Lu+Nb co-substituted Hf0.5Zr0.5O2 with the tetragonal P42/nmc structure (cation-site fractions: 12.5% Lu, 12.5% Nb) (stress-free, one quasi-random Hf12Zr12Lu4Nb4O64 cell) was studied in r²SCAN+rVV10 (remark: not checked against measurements), where its Hill bulk modulus, BH equals 198 GPa and its Hill average of the shear modulus, μH equals 64 GPa. O-atom loss on electron ionization of gaseous WO2(NH2)2 (products: WO(NH2)2⁺ + O + 2 e⁻) was studied in B2GP-PLYP-D3(BJ)//ωB97X-D3(BJ) (remark: not checked against measurements), where its thermochemical threshold Eth(0 K) equals 14.37 eV. the silyl-transfer reaction Al(CH3)2Cl + SiH2Cl2 → Al(SiHCl2)(CH3)Cl + CH4 in the gas phase was studied in transition-state theory with Eckart tunneling on CCSD(T)//ωB97X-D3(BJ) (remark: not checked against measurements), where its log10 of the high-pressure-limit rate constant (cm³ molecule⁻¹ s⁻¹) at 100 °C equals -35.3, its log10 of the high-pressure-limit rate constant (cm³ molecule⁻¹ s⁻¹) at 200 °C equals -31.0, its log10 of the high-pressure-limit rate constant (cm³ molecule⁻¹ s⁻¹) at 300 °C equals -28.2 and its log10 of the high-pressure-limit rate constant (cm³ molecule⁻¹ s⁻¹) at 400 °C equals -26.1. the silyl-transfer reaction Co(CH2CHCH2)(CO)3 + SiH4 → Co(SiH3)(CO)3 + CH3CHCH2 in the gas phase was studied in ωB97M-V//ωB97X-D3(BJ), where its Eckart tunnelling factor κ at 100 °C for the highest TS equals 1.5, its Eckart tunnelling factor κ at 200 °C for the highest TS equals 1.3, its Eckart tunnelling factor κ at 300 °C for the highest TS equals 1.2 and its Eckart tunnelling factor κ at 400 °C for the highest TS equals 1.1. The reaction C4H9S* + NH3 → BuSH + NH2* at a full inhibitor layer of butanethiol (bound by BuSH → C4H9S* + ½ H2; 6.1 per nm²) on clean copper (111) surface (1.48 nm² cell) was studied in rev-vdW-DF2//r²SCAN+rVV10 (remark: r2SCAN+rVV10 missed its lab check on layers' densities and losses), where its reaction energy from the separated reactants to the adsorbed products equals 1.51 eV, its overall reaction energy, separated reactants to separated products equals 2.21 eV and its desorption energy of the gaseous by-product equals 0.70 eV. Within r²SCAN with half a core hole, an O atom (neighbours Ga at 1.85 Å (which has 4 O), Zn at 2.05 Å (5 O), In at 2.16 Å (5 O), Zn at 2.23 Å (4 O)) in InGaZnO4 (amorphous) (defect-free, quenched sample 4, 1 eV broadening, energy scale calibrated to ZnO's measured peak) (remark: not checked against measurements; a learned potential made the glass) is found to have a σ_peak (O K-edge absorption, 1st of 2 peaks) of 1.38 Mb and an O K-edge XAS peak cross-section (peak 2 of 2) of 0.64 Mb. Within r²SCAN+rVV10, the etch step *NbCl4 + *Cl → NbCl5(g) (the Nb is an adatom, and takes Cl from the terrace) on Nb(110) with a terrace Cl density of 4.9 per nm² (1.23 nm² cell) is found to have a ΔE_ZPE for the reaction to the separated products of -0.03 eV. A C atom (bonded to 2 H, O and C; one of 3 alike) of gaseous triethoxyphosphine (P(OEt)3) (isolated molecule) was studied in RPBE ΔSCF on r²SCAN+rVV10 geometries, where its EB(C 1s) (E_vac = 0, calibrated to one experimental line) equals 291.99 eV and its ΔEB(C 1s) relative to C bound to 4 H in CH4(g) equals 1.15 eV. A Rh-for-Al substitution (RhAl) in α-Al2O3 (R-3c) (neutral, 1e20 defects/cm³) was studied in r²SCAN + T-matrix and Boltzmann transport (remark: this method missed its lab check), where its in-plane (⊥ c) lattice thermal conductivity at 300 K equals 31.1 W/mK and its κph(300 K) along c equals 31.9 W/mK. The removal of one surface atom as H2O(g) on clean (111) surface of cubic bixbyite In2O3 following hydrogen adsorption to a coverage of 6.8 atoms/nm² (1.78 nm² cell) was studied in RPBE//r²SCAN+rVV10 (remark: not checked against measurements; a rebuilt layer, which a real surface needn't reach; an upper bound; electrons probably enter the slab's conduction band, so it's sensitive to the cell and method), where its lowest removal energy found among the sites, with any ligands supplied by the surface equals 0.15 eV. Within r²SCAN + SOC, YCBr (C2/m) (r2SCAN structure, axes b < a < c) (remark: without dispersion, so weakly bound layers or chains may lie too far apart) is found to have a resistivity times electron mean free path (same λ for all states, from the directional mean of the conductivity) of 26.9 ×10⁻¹⁶ Ω m². Within scalar-relativistic r²SCAN, an isolated Ti⁰–Cs⁰ atom pair (lowest electronic state found, the interaction energy over the bare nuclei's repulsion) (remark: not checked against measurements; r2SCAN's free Ti atom has a configuration that isn't the lowest in CCSD(T)) is found to have a ratio of the interatomic potential to the unscreened nuclear Coulomb repulsion at 1 Å of 0.0105, a ratio of the interatomic potential to the unscreened nuclear Coulomb repulsion at 1.1 Å of 0.00772, a ratio of the interatomic potential to the unscreened nuclear Coulomb repulsion at 1.2 Å of 0.00572, a ratio of the interatomic potential to the unscreened nuclear Coulomb repulsion at 1.3 Å of 0.00425, a ratio of the interatomic potential to the unscreened nuclear Coulomb repulsion at 1.4 Å of 0.00318 and a ratio of the interatomic potential to the unscreened nuclear Coulomb repulsion at 1.5 Å of 0.00237.